| crystal | symmetry | system | functional | calculated widest gap near the Fermi level [eV] | calculated gap between filled and empty levels [eV] |
|---|---|---|---|---|---|
| AgCd₂AlO₄ | I-42m | substitutional bismuth impurity at the cadmium site (Bi_Cd), 1 out of 8 | DFT-r2SCAN | 1.061 | 0.000 |